We ran PBE on elpasolite LaNaCs₂I₆ and found that its net magnetic moment is 0.0 μB/atom. We ran r²SCAN+rVV10 on PtGe₂I₆ (Fdd2, #43) and found that its net magnetic moment is 0.0 μB/atom. When SnYbLi (P6₃/mmc, #194) is calculated with r2SCAN, the net magnetic moment is 0.0 μB/atom. We ran r²SCANh on BaZnO2 (Fd-3m) and found that its net magnetic moment is 0.0 μB/atom. We ran r2SCAN on Au₃Th₇ (P6₃mc, #186) and found that its net magnetic moment is 0.0 μB/atom. We ran r²SCAN+U on U₂KO₆ (P2₁2₁2₁, #19) and found that its net magnetic moment is 0.0 μB/atom. We ran r²SCAN+rVV10 on Tl₂KCl₆ (Fd3̄m, #227) and found that its net magnetic moment is 0.0 μB/atom. When ZnRu₃Si₂ (P4/mmm, #123) is calculated with r2SCAN, the net magnetic moment is 0.0 μB/atom. We ran r²SCAN+U on Fe₁₁NaO₁₆ (Cm, #8) and found that its net magnetic moment is 0.2 μB/atom. When YPd5Au2 (P4/mmm) is calculated with r2SCAN, the net magnetic moment is 0.0 μB/atom. We ran r²SCAN+U on PtCo₃O₆ (R3, #146) and found that its net magnetic moment is 0.5 μB/atom. We ran r²SCAN+U+rVV10 on MnTl₂Cl₅ (P4/mmm, #123) and found that its net magnetic moment is 0.0 μB/atom. We ran r2SCAN on TaSbO4F2 (I212121) and found that its net magnetic moment is 0.0 μB/atom. We ran r2SCAN on Zn₂CuTi₆ (I4/mmm, #139) and found that its net magnetic moment is 0.0 μB/atom. When IrCl₂F₄ (P1̄, #2) is calculated with r2SCAN, the net magnetic moment is 0.0 μB/atom. We ran r2SCAN on Ga₂Co₁₅Sm₂ (R3̄m, #166) (remark: 4f moments left out) and found that its net magnetic moment is 1.3 μB/atom.